According to r²SCAN, IrSiTi (P-62m) has a Ti 3d PDOS at E_F (states/eV/Ti atom) of 1.17, an Ir 5d PDOS at E_F (states/eV/Ir atom) of 0.42 and a Si 3p PDOS at E_F (states/eV/Si atom) of 0.15.
At the r²SCAN level, AuZr2 (C2/m) shows a density of states at the Fermi level with spin-orbit coupling of 0.48 per eV per atom.
According to r²SCAN, Ra4Au (Pm-3m) has a free-carrier plasma frequency of 2.25 eV, a √⟨v_F²⟩ of 4.85 ×10⁵ m/s and a ρ_0 × λ of 51.4 ×10⁻¹⁶ Ω m².
According to r²SCAN, AgCa2Ir3Sn4 (P-4m2) has a V_zz at the Ca nucleus of 1.51 ×10²¹ V/m², an EFG asymmetry parameter η at the Ca site of 0.34, a Ca NQCC (absolute value) of 1.49 MHz, a highest ν_NQR(Ca) of 0.316 MHz, a V_zz at the Ag nucleus of 7.66 ×10²¹ V/m² and an EFG asymmetry parameter η at the Ag site of 0.00.